formula, system, theory, remark, result
wurtzite-type Al₀.₇₅Sc₀.₂₅N with calcium substituted on 2.08% and zirconium on 2.08% of the cation sites, "unstressed, disorder represented by a single Al₃₄Sc₁₂ZrCaN₄₈ quasirandom cell", LDA, the same calculation in r2SCAN+rVV10 missed its lab check, electromechanical coupling coefficient k_t² 19.2 %
nitrided SiO2 on Si(001), "O atom (bonded to 2 Si at 1.63 to 1.64 Å with an angle of 142°; 3.2 Å from the defect's centre; 1.7 Å into the amorphous SiO2 from the interface) at a Si dangling bond (backed by three Si, a model of the Pb1 centre) (charge 0; spin moment 1 μB; 0.6 Å into the Si from the interface) in a stack", r2SCAN ΔSCF on HSE06 geometries, atoms' shifts narrowly missed their lab check; one small model of the interface; the mean of any spin-split line, "O 1s BE shift (reference: mean peak position inside the amorphous SiO₂, defect absent) -0.55 eV"